Task: estimate the r²SCAN result for Zn_Sn (12-fold site) in Remeika phase La₃Co₄Sn₁₃ (substituted fraction x = 1/26).
Answer: density of states N(E) averaged over approximately E_F ± 0.4 eV 0.371 states/eV per atom